First-principles data

LAK on r2SCAN geometries run on amorphous InGaZnO4 (cooled at 3 K/ps), H atom (neighbours In at 1.77 Å (which has 3 O), Ga at 1.94 Å (4 O); nearest O at 2.30 and 2.65 Å) at an O vacancy holding one H (charge 0; as H on metal; the missing O was bonded to 3 In; nearest metals In at 2.1 Å, In at 2.1 Å, In at 2.2 Å, Zn at 2.9 Å and Ga at 3.5 Å) (remark: not checked against measurements; a learned potential made the glass; it may ionize in a larger cell; this form is never the stable one in HSE06) finished: one-third of the trace of the ¹H hyperfine tensor = 105 MHz, ¹H HFCC (smallest-magnitude principal component) = 103 MHz, ¹H HFCC (intermediate-magnitude principal component) = 104 MHz, largest-magnitude eigenvalue of the ¹H hyperfine matrix = 108 MHz